Calculated properties

Compound & System & Theory & Remark & Isotropic hyperfine coupling to arsenic-75 [MHz] & ⁷⁵As anisotropic HFCC (A∥ − A$_{iso}$)/2 [MHz] \\
\hline
ZB gallium(III) arsenide & As vacancy paired with Si replacing Ga, charge +1, spin 1/2, about Cs symmetry, nucleus: As with 4 Ga at 2.44 to 2.50 Å, 6.13 Å from the atom with the most spin, mean of 2 alike & PBEsol on HSE06 geometries & this charge is never the stable one; the isotropic part lacks core polarization; in a test radical the isotropic part was over 25% off the all-electron value & 63.7 & 10.2 \\